Calculated properties

Task: estimate the HSE06 result for PdInSn4 in P4/mmm.
Answer: electronic density of states near the Fermi level (within about 0.2 eV) 0.339 states/eV per atom, C11 81.38 GPa, C12 57.31 GPa, C13 46.04 GPa, C33 88.40 GPa and C44 -15.53 GPa

Q: What does r2SCAN+SOC give for MoPd8 in I4/mmm (biaxially strained by +0.75% in the (001) plane) (remark: doubtful: the average over energy may be far from the value at the Fermi level itself, and can even change the other way)?
A: The electronic density of states near the Fermi level (within about 0.2 eV) is 0.795 states/eV per atom.

Task: estimate the mBEEF result for Ir3Ni4 in C2/m.
Answer: electronic density of states near the Fermi level (within about 0.2 eV) 1.139 states/eV per atom

Task: estimate the r²SCAN result for UNi2In in Fm-3m.
Answer: electronic density of states near the Fermi level (within about 0.2 eV) 1.391 states/eV per atom and avg. Fermi velocity v_F 1.962 10⁵ m/s

Q: What does LDA give for NbCo2Cu3Al2 in P3m1 (on the lattice of NbIr2Cu3Al2)?
A: The electronic density of states near the Fermi level (within about 0.2 eV) is 0.787 states/eV per atom.

Task: estimate the r²SCAN result for LaNiRhSn2 in P4/nmm (-4.5% (001) biaxial strain, out-of-plane dimension fixed) (remark: doubtful).
Answer: electronic density of states near the Fermi level (within about 0.2 eV) 0.419 states/eV per atom

Q: What does MS-PBEl give for Ca2O6PbTa in R3 (remark: doubtful: the average over energy may be far from the value at the Fermi level itself, and can even change the other way)?
A: The electronic density of states near the Fermi level (within about 0.2 eV) is 0.351 states/eV per atom.

Q: What does LDA give for C2N2TaW3 in Cm (+1.6% uniaxial deformation along [001])?
A: The electronic density of states near the Fermi level (within about 0.2 eV) is 0.231 states/eV per atom.

Q: What does SCAN give for Al4Sb3Se in Cmmm?
A: The electronic density of states near the Fermi level (within about 0.2 eV) is 0.388 states/eV per atom.

Q: What does r2SCAN-L give for Ta2PdNi3Al2 in P3m1 (remark: doubtful: the average over energy may be far from the value at the Fermi level itself, and can even change the other way)?
A: The electronic density of states near the Fermi level (within about 0.2 eV) is 0.531 states/eV per atom.

Task: estimate the HSE06 result for Au3TaTe4 in P-42m (biaxially strained by -1% in the (001) plane).
Answer: electronic density of states near the Fermi level (within about 0.2 eV) 0.021 states/eV per atom

Q: What does rSCAN give for MnFePtNi in P4mm (remark: not the ground state)?
A: The electronic density of states near the Fermi level (within about 0.2 eV) is 0.833 states/eV per atom, the avg. Fermi velocity v_F is 2.935 10⁵ m/s, the spin polarisation of the electronic states near the Fermi level is -64.75 % and the largest local spin magnetic moment μ_spin is 3.974 μ_B.

Task: estimate the BEEF-vdW result for GePt2Si2 in P63/mmc.
Answer: electronic density of states near the Fermi level (within about 0.2 eV) 0.369 states/eV per atom

Task: estimate the r²SCAN result for CuRh8 in I4/mmm (at a pressure of 4 GPa).
Answer: electronic density of states near the Fermi level (within about 0.2 eV) 1.607 states/eV per atom

Task: estimate the PBEsol+SOC result for Cl3KNi in Pm-3m (in the KHgCl3 lattice).
Answer: electronic density of states near the Fermi level (within about 0.2 eV) 0.496 states/eV per atom, largest local spin magnetic moment μ_spin 1.474 μ_B and max. abs. orbital moment on a single atom 0.246 μ_B

Q: What does r²SCAN give for Ge4NiZr in P4/mmm (biaxially strained by -1% in the (001) plane)?
A: The electronic density of states near the Fermi level (within about 0.2 eV) is 0.421 states/eV per atom, the strain energy per atom is 1.812 meV/atom and the direction-averaged in-plane stress σ_ip (positive for tension) is -1.533 GPa.